Calculated properties

- Mn3BiO8 (R-3m), C substituting for O (next to 3 Mn), 1 in 16: BLYP (remark: doubtful: the moment doesn't fit the electron count, so bands are partly filled on this k-mesh) total spin magnetic moment of the cell 14.21 μB, largest atomic spin magnetic moment 2.577 μB
- SbGaSe₂Te (C2/m), sheet, layer count 2: LDA calculated bandgap 0.2 eV